Calculated properties

compound  symmetry  theory  result
orthorhombic Zr₂Co₂Al  Cmmm, no. 65  r²SCAN  dNN(Co–Al) 2.42 angstrom; dNN(Zr–Co) 2.62 angstrom
orthorhombic VMo₁₅  Cmmm, no. 65  r²SCAN  dNN(V–Mo) 2.70 angstrom; shortest Mo–Mo bond length 2.71 angstrom
C17H12I2N2O2  C2  r2SCAN+rVV10  dNN(C–H) 1.08 angstrom; dNN(C–O) 1.21 angstrom; dNN(C–N) 1.35 angstrom; shortest C–C bond length 1.36 angstrom; dNN(C–I) 2.10 angstrom
rhombohedral Ba₈PdAu₄  R-3m, no. 166  r²SCAN  dNN(Ba–Au) 3.24 angstrom; dNN(Ba–Pd) 3.24 angstrom
monoclinic KNa₅H₆  C2/m, no. 12  r²SCAN  dNN(Na–H) 2.31 angstrom; dNN(K–H) 2.62 angstrom
trigonal ordered Sr₀.₅Ca₀.₅NiAs  P-3m1, no. 164  r²SCAN  dNN(Ni–As) 2.32 angstrom; dNN(Ca–As) 3.12 angstrom; dNN(Sr–Ni) 3.25 angstrom
Ta2CP  P63/mmc  r²SCAN  dNN(Ta–C) 2.22 angstrom; dNN(Ta–P) 2.57 angstrom
orthorhombic ordered Sr₀.₅Ca₀.₅Pd₅  Pmmm, no. 47  r²SCAN  shortest Pd–Pd bond length 2.66 angstrom; dNN(Ca–Pd) 3.04 angstrom; dNN(Sr–Pd) 3.12 angstrom